Simulation summary

[DFT-PBEsol] Pd5Te (C2/m): density = 11.61 g/cm³, energy above competing phases = 30 meV/atom, states at Fermi level = 0.82 per eV per atom
[r²SCAN+U] NiO(OH) (Cm): density = 4.64 g/cm³, energy above competing phases = 41 meV/atom; vs measured: NiO(OH) (β): density = 4.68 g/cm³